{"formula": "methyl-terminated amorphous SiO2 with residual OH (2.8 Si-CH3 and 1.4 OH per nm²), a model of SiOCH", "case": "reaction O-H* + Ru(cymene)(chd) → O-Ru(cymene)(chd·H)* (Ru(cymene)(chd) = (1,3-cyclohexadiene)(p-cymene)ruthenium), 1.45 nm² slab cell, gas phase at 10 Pa", "xc": "transition-state theory on r2SCAN+rVV10", "remark": "this method missed its lab check on sticking probabilities; a lower path may exist; one patch of a glass that a learned potential made; the product can fall back, so it assumes a further step that takes 1 s; the slab may have a lower form", "log10 of the net rate per site in s⁻¹ at 150 °C, for this reaction in the absence of competing ones": -9.6, "log10 of the net rate per site in s⁻¹ at 250 °C, for this reaction in the absence of competing ones": -10.9, "log10 of the net rate per site in s⁻¹ at 350 °C, for this reaction in the absence of competing ones": -11.7, "log10 of the net rate per site in s⁻¹ at 450 °C, for this reaction in the absence of competing ones": -12.3}
{"formula": "low-density amorphous structure of InGaZnO4 at 5.53 grams per cubic centimetre", "case": "O atom (bonded to 1 In, 1 Ga and 1 Zn; 3.74 Å from the defect) at interstitial H (charge +1; as a hydroxyl; nearest metals Zn at 2.4 Å, Ga at 2.5 Å, Ga at 2.5 Å, In at 2.6 Å and In at 3.0 Å)", "xc": "DFT (r2SCAN)", "remark": "such values missed their lab check; a learned potential made the glass", "nuclear quadrupole coupling constant C_Q of ¹⁷O [MHz]": 5.79, "EFG tensor asymmetry": 0.22}
{"formula": "clean Cu(111)", "case": "one impact of a neutral 5 eV O atom, normal incidence, aimed 0.1 Å from the topmost Cu atom, impact parameters 0.10 Å to top-layer Cu and 1.36 Å to Cu lying 2.1 Å below the top, slab temperature 0 K, at maximum force on the projectile", "xc": "PBEsol on r2SCAN geometries", "remark": "not checked against measurements; one trajectory, not a mean", "system potential energy measured from that of the unperturbed target and the free projectile [eV]": 3.04}
{"formula": "the gas-phase dissociative ionization e⁻ + HfF4(NH3) → HfF4 + NH3⁺ + 2 e⁻", "xc": "r2SCAN-D4//ωB97X-D3(BJ)", "remark": "not checked against measurements", "0 K thermochemical threshold energy [eV]": 10.94}
{"formula": "zinc-blende silicon carbide", "case": "Se at the C position, +2 charge state, 1 × 10²⁰ defects per cm³, excluding phonon scattering by free carriers", "xc": "HSE06 (partly with r2SCAN force constants) + T-matrix and Boltzmann transport", "remark": "the same calculation in r2SCAN missed its lab check on dopants that give free carriers; the defect's scattering is probably a little low", "mean phonon scattering rate at 2 THz due solely to defect-induced IFC changes [ns⁻¹]": 0.046, "mean phonon scattering rate at 3 THz due solely to defect-induced IFC changes [ns⁻¹]": 0.27, "mean phonon scattering rate at 4 THz due solely to defect-induced IFC changes [ns⁻¹]": 1.1, "mean phonon scattering rate at 6 THz due solely to defect-induced IFC changes [ns⁻¹]": 9.9, "mean phonon scattering rate at 8 THz due solely to defect-induced IFC changes [ns⁻¹]": 100, "mean phonon scattering rate at 12 THz due solely to defect-induced IFC changes [ns⁻¹]": 65}
{"formula": "clean Mo(110)", "case": "N atom (bonded to 2 C and Hf) of intact adsorbed Hf(NMe2)4, adsorbed at a surface density of 0.89 × 10¹⁴ per cm²", "xc": "r2SCAN+rVV10", "d_min(N–C) [angstrom]": 1.44, "largest bonded N–C distance [angstrom]": 1.45, "interatomic distance between bonded N and Hf atoms [angstrom]": 2.07, "vertical position with respect to the top non-H surface atom prior to adsorption [angstrom]": 4.7}
{"formula": "w-GaN:In with In at 33.3% of cation sites", "case": "(0001)-oriented film at 0% biaxial strain, single Ga32In16N48 special quasirandom structure", "xc": "r2SCAN+rVV10", "mean atomic charge of Ga from Bader analysis [e]": 1.66, "mean atomic charge of In from Bader analysis [e]": 1.56, "mean atomic charge of N from Bader analysis [e]": -1.62}
{"formula": "rearranged form of amorphous Al2O3 with OH, after adsorbing 3.6 HCl per nm²", "case": "removal of one surface atom as H2O(g), 1.11 nm² cell", "xc": "RPBE//r2SCAN+rVV10", "remark": "not checked against measurements; a rebuilt layer, which a real surface needn't reach; an upper bound; one patch of a glass that a learned potential made", "energy cost of removal at the easiest site found, with any ligands abstracted from the surface [eV]": 0.59}
{"formula": "aluminum-doped In2O3 (Ia-3) with [Al_In] = 1.9×10²¹ cm⁻³ (6.25% of that sublattice)", "case": "r2SCAN cell dimensions of the dopant-free crystal, periodic neutral dopants on 6-coordinate sites with O ligands, local point group -3, spin-orbit effects excluded", "xc": "DFT (r2SCAN)", "remark": "not checked against measurements; another form is close in energy, and other methods may prefer it; other states lie between the host-like edges", "calculated lowest unoccupied minus highest occupied band energy in the doped supercell over the k-point set [eV]": 1.597}
{"formula": "gas-phase dissociative electron attachment e⁻ + WF6(NMe3) → WF5(NMe3)⁻ + F", "xc": "r2SCAN-D4//ωB97X-D3(BJ)", "remark": "not checked against measurements", "0 K thermochemical threshold energy [eV]": 2.83}
{"formula": "c-silicon", "case": "C–In defect pair (C_Si–In_Si), trigonal C_3v center, charge q = -1", "xc": "DFT (r2SCAN)", "average C–Si bond length (3 bonds of the defect C, 64-site supercell, single k-point) [angstrom]": 1.957, "total magnetic moment (spin contribution) [μB]": 0}
{"formula": "gaseous NiF(dmamp)", "case": "name: (1-dimethylamino-2-methyl-2-propoxo)fluoronickel", "xc": "PBE0-D3(BJ)//ωB97X-D3(BJ)", "remark": "the singlet is spin-contaminated, so the true gap may differ much", "singlet–triplet electronic energy gap (ES − ET) [eV]": 0.40}
{"formula": "nickel monoaluminide", "sg": "Pm-3m", "case": "W at the Al position, element-rich limits at μi = μi(pure element) or where a vacancy formation energy reaches zero, other compounds neglected", "xc": "PBEsol on r2SCAN geometries", "remark": "not checked against measurements", "dissolution energy of W from bulk W (Ni-rich) [eV]": 0.99, "dissolution energy of W from bulk W (Al-rich) [eV]": 2.11}
{"formula": "gaseous WCl5(OiPr)", "case": "name: pentachloro(isopropoxo)tungsten", "xc": "B2GP-PLYP-D3(BJ)//ωB97X-D3(BJ)", "remark": "not checked against measurements", "IE_v [eV]": 10.41, "vertical electron affinity [eV]": 3.23, "adiabatic electron affinity EA_ad [eV]": 3.50, "vertical detachment energy (VDE) of the anion [eV]": 3.61}
{"formula": "the reaction Al(N(CH3)2)I2* → Al(N(CH3)2)I* + I* on Al-terminated γ-TiAl(110)", "xc": "harmonic transition-state theory on r2SCAN+rVV10//rev-vdW-DF2", "remark": "the same calculation in rev-vdW-DF2 missed its lab check on barriers; the slab's lower magnetic state isn't used", "log10 of the forward rate constant in s⁻¹ at 200 °C": 11.7, "log10 of the forward rate constant in s⁻¹ at 300 °C": 11.9, "log10 of the forward rate constant in s⁻¹ at 400 °C": 11.9, "log10 of the reverse rate constant in s⁻¹ at 300 °C, per site at unit coverages": 11.3, "common logarithm of the reaction probability per molecule striking the surface from the gas at 300 °C": 0.0}
{"formula": "amorphous In-Ga-Zn oxide (In:Ga:Zn = 3:1:1)", "case": "Zn atom (bonded to 5 O; 3.16 Å from the defect) at interstitial H (charge +1; as a hydroxyl; nearest metals Ga at 2.6 Å, In at 2.6 Å, In at 2.6 Å, In at 3.0 Å and Zn at 3.2 Å)", "xc": "HSE06 on r2SCAN geometries", "remark": "such values missed their lab check; a learned potential made the glass; the sign means little, as η is near 1", "nuclear quadrupole coupling constant C_Q of ⁶⁷Zn [MHz]": 21.6}
{"formula": "amorphous In-Zn oxide (In:Zn = 1:5)", "case": "H atom (neighbours Zn at 1.74 Å (which has 4 O), Zn at 2.23 Å (4 O); nearest O at 2.25 and 2.30 Å) with the most spin in its sphere at interstitial H (charge 0; as H on metal; nearest metals Zn at 1.7 Å, Zn at 2.2 Å, Zn at 2.6 Å, In at 2.6 Å and Zn at 2.6 Å)", "xc": "LAK on r2SCAN geometries", "remark": "a learned potential made the glass; this form is never the stable one in HSE06", "Fermi contact term of the ¹H hyperfine interaction [MHz]": 905, "principal hyperfine parameter Aii of ¹H (smallest in magnitude) [MHz]": 903, "¹H A-tensor principal value (middle by absolute value) [MHz]": 905, "largest-magnitude principal value of the ¹H hyperfine tensor [MHz]": 906}
{"formula": "gas-phase ligand-exchange TS for TiI4 + Si2H6 → TiHI3 + SiH3SiH2I", "case": "via the spin-singlet route", "xc": "ωB97X-D3(BJ)", "breaking Ti–I bond length [angstrom]": 2.77, "Mayer bond order of the scissile titanium–iodine bond": 0.70, "breaking Si–H bond length [angstrom]": 1.66, "Mayer bond order of the scissile silicon–hydrogen bond": 0.45, "distance between the Ti and H atoms of the bond being made [angstrom]": 1.77, "Ti–H Mayer bond order (forming bond)": 0.44}
{"formula": "monoclinic (P21/c) ZrO2 with Ge on 6.25% of the cation sites", "case": "clamped to the polar phase's (111) plane at +2% biaxial strain, in its own lowest orientation, one quasi-random Zr30Ge2O64 cell", "xc": "r2SCAN+rVV10", "remark": "not checked against measurements", "calculated bandgap (counting any defect levels) [eV]": 4.00}
{"formula": "gas-phase reaction [AlMe2(OiPr)]2 → 2 AlMe2(OiPr)", "xc": "a collision-limit estimate on ωB97M-V//PBE0-D3(BJ)", "remark": "not checked against measurements", "log10(k∞,max/s⁻¹) at 200 °C": -7.0, "log10(k∞,max/s⁻¹) at 300 °C": -2.2, "log10(k∞,max/s⁻¹) at 400 °C": 1.1}
{"formula": "Ti(N(CH3)2) adsorbed on N/Ti-terminated TiN(100)", "xc": "rev-vdW-DF2", "net QTAIM charge on the adsorbate [e]": 0.22, "adsorption-induced work function shift Δφ for a surface area of 1.07 nm² per adsorbate [eV]": -0.18, "ω_max of the adsorbate (harmonic) [1/cm]": 3010}
{"formula": "gas-phase reaction SeHEt → SeH + Et", "xc": "a collision-limit estimate on r2SCAN-D4//PBE0-D3(BJ)", "remark": "not checked against measurements", "log10(k∞,max/s⁻¹) at 200 °C": -8.6, "log10(k∞,max/s⁻¹) at 300 °C": -4.0, "log10(k∞,max/s⁻¹) at 400 °C": -0.7}
{"formula": "In4AsP3", "sg": "P-43m", "case": "interstitial Ti atom, atomically ordered alloy", "xc": "r2SCAN+rVV10 with HSE06 band edges", "remark": "a lower state may be missing; a further charge may be stable", "lowest stable net charge [e]": 0.00}
{"formula": "interstitial F in amorphous In-Ga-Zn oxide (In:Ga:Zn = 1:1:2)", "case": "at a site where it rests at charge -1 as a fluoride ion, with F bonded to Zn at 2.19 Å, In at 2.24 Å, In at 2.24 Å, Fermi level at the conduction band minimum, against ½F2", "xc": "DD-PBE0", "remark": "a learned potential made the glass; not checked against measurements; one site in one model", "formation energy in charge state -1 [eV]": -3.60}